Ni4As3Bi [Pmm2] | PBEsol | density of states within about 0.2 eV of the Fermi energy: 0.643 states/eV per atom
MoGeSi [#107], +2% biaxial strain in the (001) plane | PBEsol (remark: doubtful) | density of states within about 0.2 eV of the Fermi energy: 0.112 states/eV per atom
WC-type VN | LDA (VWN) (remark: doubtful) | density of states within about 0.2 eV of the Fermi energy: 0.168 states/eV per atom
TaNbC2 [#12], +1.6% uniaxial strain along [001], other dimensions held | r2SCAN | density of states within about 0.2 eV of the Fermi energy: 0.339 states/eV per atom | E_strain: 4.909 meV atom⁻¹ | uniaxial stress (+ tensile, − compressive): 8.765 GPa
B2 WMo | r2SCAN | density of states within about 0.2 eV of the Fermi energy: 0.469 states/eV per atom | ⟨v_F⟩: 6.532 10⁵ m/s
CuZr [#221], +3% biaxial strain in the (111) plane, other dimensions held | LDA (VWN) | density of states within about 0.2 eV of the Fermi energy: 1.480 states/eV per atom | ⟨v_F⟩: 2.737 10⁵ m/s | maximum spin magnetic moment on a single atom: 0.000 μB
In2O [#224] | PBE+SOC | density of states within about 0.2 eV of the Fermi energy: 0.586 states/eV per atom
Si3C2Ge [#44], -1.6% uniaxial strain along [100] | PBEsol | density of states within about 0.2 eV of the Fermi energy: 0.131 states/eV per atom | uniaxial stress (+ tensile, − compressive): -0.084 GPa
NiCuSe2S2 [#10] | PBE | density of states within about 0.2 eV of the Fermi energy: 0.549 states/eV per atom
Mn3FeP4 [#6] | PBE | density of states within about 0.2 eV of the Fermi energy: 0.605 states/eV per atom | spin polarisation of the electronic states near the Fermi level: -51.90 % | maximum spin magnetic moment on a single atom: 1.494 μB
Zr2NbN3 [I4/mmm], +1% uniaxial strain along [001] | PBE | density of states within about 0.2 eV of the Fermi energy: 0.405 states/eV per atom | E_strain: 1.664 meV atom⁻¹ | uniaxial stress (+ tensile, − compressive): 4.611 GPa
CoRuCu [#156] | PBEsol | density of states within about 0.2 eV of the Fermi energy: 1.279 states/eV per atom | spin polarisation of the electronic states near the Fermi level: -23.26 % | maximum spin magnetic moment on a single atom: 1.270 μB
NbMoSe2S2 [#156], -1.5% uniaxial strain along [1-100] | rev-vdW-DF2 | density of states within about 0.2 eV of the Fermi energy: 0.472 states/eV per atom
NbNiAl2 [#119], +2% uniaxial strain along [100] | revTPSS | density of states within about 0.2 eV of the Fermi energy: 0.843 states/eV per atom | ⟨v_F⟩: 2.907 10⁵ m/s | E_strain: 0.983 meV atom⁻¹ | uniaxial stress (+ tensile, − compressive): 1.195 GPa
Ag3Cu3Al2 [#166] | PBEsol (remark: doubtful: the k-mesh, or the interpolation on it, may be too coarse) | density of states within about 0.2 eV of the Fermi energy: 0.281 states/eV per atom
Hg5Sn [R32] | PBE | density of states within about 0.2 eV of the Fermi energy: 0.348 states/eV per atom
Mg7Li [#187] | PBEsol | density of states within about 0.2 eV of the Fermi energy: 0.387 states/eV per atom
Ca2O [#166], on the lattice of Ca2N | vdW-DF-cx | density of states within about 0.2 eV of the Fermi energy: 0.470 states/eV per atom | ⟨v_F⟩: 3.059 10⁵ m/s
AuCoAs [#189], at 7.5 GPa | PW91 | density of states within about 0.2 eV of the Fermi energy: 0.932 states/eV per atom | spin polarisation of the electronic states near the Fermi level: -52.61 % | maximum spin magnetic moment on a single atom: 0.794 μB
cubic CaMoO3, at 2 GPa | rev-vdW-DF2 (remark: doubtful) | density of states within about 0.2 eV of the Fermi energy: 0.353 states/eV per atom
In4P3N [#215], +1.6% biaxial strain in the (001) plane | PBE (remark: doubtful) | density of states within about 0.2 eV of the Fermi energy: 0.033 states/eV per atom
Pd4GePb [P-6m2] | PBE | density of states within about 0.2 eV of the Fermi energy: 0.514 states/eV per atom
Cu [Im-3m] | rev-vdW-DF2 | density of states within about 0.2 eV of the Fermi energy: 0.307 states/eV per atom | ⟨v_F⟩: 10.96 10⁵ m/s | structural energy difference ΔE relative to the fcc phase: 38.45 meV atom⁻¹
β-SrSi2, +2.4% uniaxial strain along [001] | MS2 | density of states within about 0.2 eV of the Fermi energy: 0.279 states/eV per atom